* HCHO* → CH₂* + O* on Ru(0001) precovered with 9.8 CO/nm², 1.02 nm² surface supercell: rev-vdW-DF2 C-O separation at the saddle point for the dissociating bond 1.98 Å, rigid-slab imaginary frequency at the first-order saddle point, given as a positive number 368 cm-1, Q_ads^TS (Bader, net) -0.71 e, change in forward activation energy on including zero-point energy -0.07 eV